Simulation summary

r2SCAN+rVV10 run on clean GaAs(001)-c(4×4)β, reaction CCl4(g) → CCl3* + Cl* (dissociative adsorption) at the two atoms of one dimer (bare As and bare As), the dimer is the middle one of its block, 1.28 nm² cell finished: length of the newly formed C-As bond in the product = 2.06 Å, length of the newly formed Cl-As bond in the product = 2.38 Å